| compound | case | method | Hirshfeld charge on the Co atom [e] | Hirshfeld charge on the amido ligand [e] | Hirshfeld charge on the 1,5-cyclooctadiene ligand [e] | Hirshfeld spin population on the Co atom | Hirshfeld spin population on the amido ligand | Hirshfeld spin population on the 1,5-cyclooctadiene ligand |
|---|---|---|---|---|---|---|---|---|
| gaseous Co(NH2)(cod) | name: amido(1,5-cyclooctadiene)cobalt | ωB97X-D3(BJ) | 0.21 | -0.29 | 0.08 | 2.03 | 0.07 | -0.10 |